First-principles data

PBEsol ΔSCF on r²SCAN+rVV10 geometries run on bare Mo(110), C atom (bonded to 3 H and C; one of 3 alike) of intact adsorbed NEt3, coverage 0.89 per nm² (remark: its lab check passed, but had no case like this; the hole is probably overscreened in this small cell; a charge-transfer final state, so the main line may lie higher) finished: core-level C 1s binding energy (from the Fermi level, calibrated to one measured line) = 285.64 eV
ωB97M-V//r²SCAN+rVV10 with a CCSD(T) cluster correction run on H-covered Si(001)-2×1, reaction GeH2(g) + H* → GeH3* (insertion in a surface bond) at a surface Si atom, 2.36 nm² cell (remark: not checked against measurements) finished: activation barrier (from the adsorbed state) = 0.34 eV, transition-state energy (relative to the separated reactants) = -0.54 eV, reverse barrier = 1.56 eV
HSE06-D3(BJ)//r²SCAN+rVV10 run on amorphous SiO2 with 4.1 OH per nm², reaction [C2H3O2]* + Ru(cymene)(chd) → [C2H3O2]Ru(cymene)* + chd (Ru(cymene)(chd) = (1,3-cyclohexadiene)(p-cymene)ruthenium) at a full inhibitor layer of acetic acid (bound by AcOH + OH* → C2H3O2* + H2O; 3.4 per nm²), less one molecule per cell,, 1.45 nm² cell (remark: not checked against measurements; from a constrained structure, not a true saddle; one patch of a glass that a learned potential made; the slab has a lower form; the true top may be higher) finished: transition-state energy (relative to the separated reactants) = 2.40 eV, activation barrier (from the adsorbed state) = 3.39 eV
r²SCAN+rVV10 run on SiH3(NMe2) adsorbed on bare TiN(111), ending in Ti, coverage 1.08 per nm², intact (remark: the slab's magnetism is unchecked; the slab's magnetism is probably much exaggerated; at best metastable, as a reacted form is lower in r2SCAN+rVV10) finished: shortest bond from adsorbate Si to surface Ti = 2.54 Å, shortest bond from adsorbate N to surface Ti = 2.24 Å, shortest bond from adsorbate H to surface Ti = 1.84 Å, largest change in Si-H bond length on adsorption = 0.223 Å, largest change in Si-N bond length on adsorption = 0.141 Å, largest change in C-N bond length on adsorption = 0.024 Å
transition-state theory on rev-vdW-DF2//r²SCAN+rVV10 run on bare Cu(111), Hf(NO3)4 adsorbed on a full inhibitor layer of acetic acid (bound by AcOH → C2H3O2* + ½ H2; 6.7 per nm²), 1.48 nm² cell, gas at 10 Pa (remark: not checked against measurements; the adsorbed precursor has a lower state, perhaps behind a barrier; with estimated vibrations) finished: log10 of the equilibrium fractional coverage by the intact molecule, ignoring reactions (250 °C) = -9.1
r²SCAN+rVV10//rev-vdW-DF2 run on an adlayer of CH3C on Ir(111), 1.03 nm² cell (remark: a forced packing, past saturation) finished: mean formation energy per adsorbate (10.7 per nm², against CH4(g) and H2(g)) = 1.62 eV, mean formation energy per adsorbate (11.6 per nm², against CH4(g) and H2(g)) = 1.91 eV
scalar-relativistic PBE0 run on isolated neutral H–Cu atom pair, lowest state found, E(AB) − E(A) − E(B) (remark: not checked against measurements) finished: interaction energy (0.6 Å apart) = 30.13 eV, interaction energy (0.7 Å apart) = 16.17 eV, interaction energy (0.8 Å apart) = 8.245 eV, interaction energy (0.9 Å apart) = 3.531 eV, interaction energy (1 Å apart) = 0.692 eV, interaction energy (1.1 Å apart) = -0.995 eV
ωB97M-V/C-PCM//B3LYP-D4 run on Ge-H scission by HF (aq., Ge(SiH₃)₂(OH)-H cluster for SiGe), 3 extra explicit H2O, [etchant] = 1 M, associative pathway (remark: this method missed its lab check) finished: Gibbs energy of the reactant complex relative to the separated reactants (25 °C) = 18.0 kJ/mol, Gibbs energy of the first transition state relative to the separated reactants (Ge-F forms and 4 H transfers, 25 °C) = 69.3 kJ/mol, Gibbs energy of the intermediate relative to the separated reactants (adduct, 25 °C) = 2.3 kJ/mol, Gibbs energy of the second transition state relative to the separated reactants (Ge-H breaks and 4 H transfers, 25 °C) = 133.0 kJ/mol, Gibbs energy of the product complex relative to the separated reactants (25 °C) = -5.5 kJ/mol
HSE06//r²SCAN+rVV10 run on initially bare amorphous InGaZnO4, after replacing 3.4 O per nm² by 2 F each, removal of one surface atom as ZnF2(g), 1.16 nm² cell (remark: not checked against measurements; a rebuilt layer, which a real surface needn't reach; an upper bound; one patch of a glass that a learned potential made) finished: removal energy (at the easiest site found, with any ligands taken from the surface) = 3.29 eV
r²SCAN run on GaAs (F4̄3m), Cu_Ga at the Ga core of the 90° Shockley partial dislocation, Burgers vector 1/6⟨112⟩, line along ⟨110⟩, glide plane (111), core structure: glide set, with the double-period reconstruction, one defect per 16.0 Å of line finished: distance from Cu to its nearest atom (at the core, charge 0) = 2.32 Å, Löwdin charge of Cu (at the core, charge 0) = 0.75 e, distance of its best site from the core's centre (charge 0) = 3.0 Å, excess Voronoi volume of its best site in the clean core (charge 0) = 3.8 %
ωB97M-V/SMD//B3LYP-D4 run on Si-O bond breaking by H₃PO₄(aq) in SiO₂ modeled as a Si(OSiH₃)₂F-OSiH₃ cluster, 3 extra explicit H2O, [etchant] = 1 M, associative pathway (remark: this method missed its lab check; the change with temperature is unreliable) finished: Gibbs energy barrier at 80 °C (largest rise from the reactants or any minimum reached first) = 69.8 kJ/mol, log10 of the Eyring rate per bond in s⁻¹ (80 °C, 1 mol/L of etchant) = 2.5, Gibbs energy barrier at 160 °C (largest rise from the reactants or any minimum reached first) = 88.4 kJ/mol, log10 of the Eyring rate per bond in s⁻¹ (160 °C, 1 mol/L of etchant) = 2.3
r²SCAN run on O vacancy in a sandwich of amorphous Al₂O₃ between TiN(001) electrodes, distance to the outermost electrode plane 5.4 Å, interface 1, in am-Al₂O₃, coordination 3 Al, sheet density 8.6×10¹³ cm⁻² (remark: one site in one model; includes a wider rearrangement of the stack; a lone defect's would differ; not checked against measurements) finished: formation energy at the electrode's Fermi level (against O2 molecules) = 5.28 eV, scavenging energy to move this site's O into the electrode (negative if favourable) (on an inner site of the electrode's N, which is pushed towards the interface or into it) = 5.98 eV, scavenging energy to move this site's O into the electrode (negative if favourable) (in a vacancy of N that the electrode already has) = 0.68 eV, energy to move this site's O to the nearer interface (negative if favourable) = 0.08 eV
ωB97M-V//ωB97X-D3(BJ) run on gas-phase dissociation MoCpBr⁺ → MoBr + Cp⁺ (remark: not checked against measurements) finished: dissociation energy at 0 K = 5.49 eV
ωB97M(2)//PBE0-D3(BJ) run on gas-phase reaction CH2CCHC(CH2)OH → CH2CCCCH2 + H2O (remark: not checked against measurements) finished: reaction enthalpy at 298 K = 145.5 kJ/mol
ωB97X-D3(BJ) run on saddle point for the gas-phase AlH(CH₃)₂ + N₂H₄ → Al(NH₂NH)(CH₃)₂ + H₂ protonolysis reaction, on the singlet surface finished: Al-H distance (breaking bond) = 1.86 Å, Al-H Mayer bond order (breaking bond) = 0.43, H-N distance (breaking bond) = 1.40 Å, H-N Mayer bond order (breaking bond) = 0.28, Al-N distance (forming bond) = 1.91 Å, Al-N Mayer bond order (forming bond) = 0.79
scalar-relativistic PBE0 run on isolated neutral Nb–Xe atom pair, lowest state found, E(AB) − E(A) − E(B) (remark: not checked against measurements) finished: interaction energy (2.4 Å apart) = 0.926 eV, interaction energy (2.6 Å apart) = 0.234 eV, interaction energy (2.8 Å apart) = -0.013 eV, interaction energy (3 Å apart) = -0.077 eV
rev-vdW-DF2 run on AlCl_ads on cobalt (0001) finished: zero-point energy change on adsorption = 0.04 eV, net Bader charge on the adsorbate = 0.82 e, work function change on adsorption (one adsorbate per 0.85 nm²) = 0.28 eV, highest harmonic wavenumber of the adsorbate = 565 cm-1
r²SCAN+rVV10 run on rutile-type TiO₂ with 1 Al and 1 Ta substituted on the Ti sublattice per 8-formula-unit cell, energetically most favorable arrangement found, stress-free monoclinic cell (Cm) (remark: not checked against measurements) finished: share of O in the valence band edge = 0.98, share of Ti in the conduction band edge = 0.87, share of O in the conduction band edge = 0.07, share of Ta in the conduction band edge = 0.06
r²SCAN+rVV10 run on a free-standing (100) film of 8 cation layers cut from tetragonal (P42/nmc) ZrO2, indexed on a 3.6 × 3.6 × 5.2 Å cell, at +1.5% biaxial strain, bare (remark: not checked against measurements) finished: energy of the equally strained crystal that it was cut from relative to the bulk monoclinic (P21/c) phase without strain = 74.3 meV per cation
ωB97X-D3(BJ) run on gaseous HfCl(OEt)⁻, doublet, anion of: chloro(ethoxo)hafnium finished: Hirshfeld charge on the Hf atom = -0.21 e, Hirshfeld charge on the Cl atom = -0.41 e, Hirshfeld charge on the ethoxo ligand = -0.38 e, Hirshfeld spin population on the Hf atom = 0.99, Hirshfeld spin population on the Cl atom = 0.01, Hirshfeld spin population on the ethoxo ligand = 0.01
r²SCAN+rVV10 run on Sn(NMe2)4 adsorbed on 4H-SiC(0001), with one OH on each top Si atom, coverage 1.02 per nm², intact (remark: an idealized termination) finished: shortest hydrogen bond (O-H···N, from the surface's H to the acceptor) = 1.90 Å, largest change in Sn-N bond length on adsorption = 0.037 Å, largest change in C-N bond length on adsorption = 0.016 Å, largest change in C-H bond length on adsorption = -0.014 Å
r²SCAN+rVV10 on r²SCAN geometries run on interstitial Ga in amorphous SiBCN containing 8% H, charge q = +1, EF − E_VBM = Eg/2, mean of the per-cell minimum-energy sites (remark: not checked against measurements; the glass is a bond-switching model; the guest binds to a flaw of the glass in some cells; the glass settled further in some cells) finished: solution energy (against bulk Ga) = 0.06 eV, solution energy (against a free Ga atom) = -2.98 eV
HSE06-D3(BJ)//r²SCAN+rVV10 run on amorphous HfO₂ with 6.7 OH/nm², reaction [C5H7O2]* + HfCl4 → Cl* + [C5H7O2]HfCl3* at a full inhibitor layer of acetylacetone (enol) (bound by Hacac + OH* → C5H7O2* + H2O; 3.3 per nm²), 1.19 nm² of surface per supercell (remark: not checked against measurements; one patch of a glass that a learned potential made; the top may be a constrained point on the way into the layer) finished: transition-state energy (relative to the separated reactants) = -0.65 eV
r²SCAN run on CuAl (C2/m), W replacing Cu (W_Cu), 4i Wyckoff site of Cu, closest atom Al at a distance of 2.38 Å, unit cell with β = 125° (remark: not checked against measurements) finished: formation energy relative to that of W's most stable site (extreme Cu-rich limit, where a native defect costs no energy) = 0.28 eV, formation energy relative to that of W's most stable site (extreme Al-rich limit, where a native defect costs no energy) = 0.28 eV, formation energy relative to that of W's most stable site (chemical potentials midway between their two extremes) = 0.28 eV